Q: What does r2SCAN+rVV10 give for NiSe5Te (P-1)?
A: The site magnetic moment (max.) is 1.00 μB, the magnetization is 0.00 T and the abs(P(EF)) is 46 %.

Task: estimate the r2SCAN+rVV10 result for As6Hf3Mo (P21/m) (non-spin-polarized).
Answer: crystallographic density Dx 9.71 g/cm³, cohesive energy 5.16 eV per atom and electronic density of states at the Fermi level N(EF) 0.291 per eV per atom

Q: What does r2SCAN+rVV10 give for BiCoRh (F-43m)?
A: The volume per atom is 17.9 Å³/atom.

Task: estimate the HSE06+D3 result for Fe2S5SbSc (C2/m).
Answer: volume per atom 18.6 Å³/atom